First-principles data

## LaCr₉Ge₄ (I4/mcm, No. 140)
DFT-PBE results
lattice parameter a: 8.186 Å
c lattice constant: 12.02 Å

## GeSiN₂O (Cm, No. 8), -1.5% biaxial strain in the (001) plane
DFT-PBEsol results
lattice parameter a: 5.552 Å
unit-cell edge length b: 8.975 Å
c lattice constant: 5.010 Å
ρ_calc: 3.851 g cm⁻³
nearest-neighbor distance averaged over all atoms: 1.706 Å
d_min(Ge–first shell): 1.759 Å

## AlInO₃ (R3c, No. 161), -3% uniaxial strain along [11-20]
DFT (LDA) results
lattice parameter a: 5.108 Å
c lattice constant: 13.29 Å
ρ_calc: 6.434 g cm⁻³
nearest-neighbor distance averaged over all atoms: 1.900 Å
d_min(O–first shell): 1.844 Å
distance from O to its farthest first-shell neighbor: 2.285 Å

## LuNi₂B (P6₂22, No. 180)
DFT-PBE results
lattice parameter a: 5.005 Å
c lattice constant: 7.188 Å